compound & case & method & remark & result \\
\hline
subsurface interstitial S under the Nb(110) surface & 1.6 S atoms/nm², most stable site 2.15 to 4.3 Å deep & RPBE on rescaled rev-vdW-DF2 geometries & the same calculation in rev-vdW-DF2 missed its lab check on pure metals & absorption energy E$_{abs}$ (S from gaseous H$_{2}$S minus H$_{2}$, negative values exothermic) -0.11 eV; energy difference ΔE with respect to S at the surface adsorption site 2.80 eV \\
interstitial C atom beneath the ZrSi$_{2}$(021) surface with Si termination & axes c < a < b, 1.6 C atoms/nm², most stable site up to 2.58 Å deep & BEEF-vdW on rescaled rev-vdW-DF2 geometries & the same calculation in rev-vdW-DF2 missed its lab check on pure metals; a host atom moved far off its site & absorption energy (C referenced to gas-phase CH$_{4}$ − 2 H$_{2}$, negative = exothermic) 2.19 eV; energy difference ΔE with respect to C at the surface adsorption site 0.66 eV \\
N at a subsurface interstitial site of the Ni/Si-terminated NiSi(010) surface & axes b < a < c, 1.7 N atoms/nm², most stable site up to 2.15 Å deep & r2SCAN+rVV10 on rescaled rev-vdW-DF2 geometries & the same calculation in rev-vdW-DF2 missed its lab check on pure metals; a host atom moved far off its site; metastable, as a structure with a displaced host atom lies lower & energy change on absorbing one nitrogen atom from NH$_{3}$ gas, leaving 3/2 H$_{2}$ in the gas phase (negative if energy is released) 2.05 eV; energy difference ΔE with respect to N at the surface adsorption site 2.29 eV \\
subsurface fluorine occupying an interstitial position in Rh(110) & 1.6 F atoms/nm², most stable site 2.15 to 4.3 Å deep & r2SCAN+rVV10 on rescaled rev-vdW-DF2 geometries & the same calculation in rev-vdW-DF2 missed its lab check on pure metals & F absorption energy relative to gas-phase HF − ½ H$_{2}$ (negative = exothermic) 5.12 eV; energy difference ΔE with respect to F at the surface adsorption site 5.49 eV \\
subsurface interstitial O under the Si-terminated PtSi(011) surface & axes b < a < c, 1.3 O atoms/nm², most stable site 2.37 to 4.73 Å deep & r2SCAN+rVV10 on rescaled rev-vdW-DF2 geometries & the same calculation in rev-vdW-DF2 missed its lab check on pure metals & absorption energy E$_{abs}$ (O from gaseous H$_{2}$O minus H$_{2}$, negative values exothermic) 1.74 eV \\
N at a subsurface interstitial site of the Si/Ti-terminated TiSi(210) surface & axes b < c < a, 1.0 N atoms/nm², most stable site 2.15 to 4.3 Å deep & BEEF-vdW on rescaled rev-vdW-DF2 geometries & the same calculation in rev-vdW-DF2 missed its lab check on pure metals & energy change on absorbing one nitrogen atom from NH$_{3}$ gas, leaving 3/2 H$_{2}$ in the gas phase (negative if energy is released) 1.14 eV; energy difference ΔE with respect to N at the surface adsorption site 1.36 eV \\
subsurface hydrogen occupying an interstitial position in Pt(111) & 2.1 H atoms/nm², most stable site 2.15 to 4.3 Å deep & rev-vdW-DF2 & - & dissolution energy of hydrogen (reference: 0.5 H$_{2}$ gas, negative means exothermic) 0.63 eV \\
subsurface phosphorus occupying an interstitial position in Ru(10-11) & 1.5 P atoms/nm², most stable site 2.15 to 4.3 Å deep & RPBE on rescaled rev-vdW-DF2 geometries & the same calculation in rev-vdW-DF2 missed its lab check on pure metals; metastable, as a structure with a displaced host atom lies over 1 eV lower & energy change on absorbing one phosphorus atom from PH$_{3}$ gas, leaving 3/2 H$_{2}$ in the gas phase (negative if energy is released) 2.89 eV; energy difference ΔE with respect to P at the surface adsorption site 5.41 eV \\
subsurface interstitial O under the Ti(0001) surface & 1.9 O atoms/nm², most stable site 2.15 to 4.3 Å deep & rev-vdW-DF2 & this method missed its lab check on pure metals; magnetic, but relaxed without spin & absorption energy E$_{abs}$ (O from gaseous H$_{2}$O minus H$_{2}$, negative values exothermic) -3.63 eV; energy difference ΔE with respect to O at the surface adsorption site 0.04 eV \\
subsurface interstitial N under the Si-terminated C49-TiSi2(021) surface & axes a < c < b, 1.2 N atoms/nm², most stable site 2.37 to 4.73 Å deep & BEEF-vdW on rescaled rev-vdW-DF2 geometries & the same calculation in rev-vdW-DF2 missed its lab check on pure metals; the real surface would probably be partly covered by its own adatoms & energy change on absorbing one nitrogen atom from NH$_{3}$ gas, leaving 3/2 H$_{2}$ in the gas phase (negative if energy is released) 1.93 eV; energy difference ΔE with respect to N at the surface adsorption site 2.24 eV \\
γ-TiAl(110), Al termination, with S in a subsurface interstitial site & indices of the four-atom cell, 1.5 S atoms/nm², most stable site 2.15 to 5 Å deep & r2SCAN+rVV10 on rescaled rev-vdW-DF2 geometries & the same calculation in rev-vdW-DF2 missed its lab check on pure metals; the slab may have a lower magnetic state; metastable, as a structure with a displaced host atom lies lower & absorption energy E$_{abs}$ (S from gaseous H$_{2}$S minus H$_{2}$, negative values exothermic) 0.76 eV; energy difference ΔE with respect to S at the surface adsorption site 3.04 eV \\
subsurface interstitial N under the Al/Ru-terminated RuAl(110) surface & 1.3 N atoms/nm², most stable site 2.15 to 4.3 Å deep & BEEF-vdW on rescaled rev-vdW-DF2 geometries & the same calculation in rev-vdW-DF2 missed its lab check on pure metals & energy change on absorbing one nitrogen atom from NH$_{3}$ gas, leaving 3/2 H$_{2}$ in the gas phase (negative if energy is released) 1.50 eV; energy difference ΔE with respect to N at the surface adsorption site 1.37 eV \\